Ag₂RhCl₆ (R3̄, #148) by LDA -> density of states within about 0.4 eV of the Fermi level 0.874 states/eV per atom
CdHg₄Se₄Te (I4̄m2, #119) by PBEsol (remark: without LO-TO splitting) -> top optical phonon 177 cm⁻¹
Ir3Si (I4/mcm), Li substituting for Si, 1 in 8 by PBEsol -> density of states within about 0.4 eV of the Fermi level 0.697 states/eV per atom
cubic spinel ZnGa₂O₄, cobalt substituting for zinc, 1 in every 4 substituted by PBEsol -> substitution energy 2.08 eV
γ′-GaSe (R3̄m, #166), atomically thin sheet, 2-layer slab by r2SCAN+rVV10 -> ionization potential 5.68 eV [expt.: GaSe (phase not stated): ionisation energy 5.4 eV]
double perovskite LiLa₂NbO₆ by SevenNet-l3i5+D3(BJ) (machine-learned potential) -> lowest optical phonon at the zone centre (negative if imaginary) 65.32 cm⁻¹
(110)-oriented Ag₂Sn₃Se₈ surface (C2/m, #12), 13.0 Å thick layer by r2SCAN+rVV10 -> computed band gap 0.85 eV
FrScSe₂ (P6₃/mmc, #194) by r²SCAN -> volume 30.1 Å³ per atom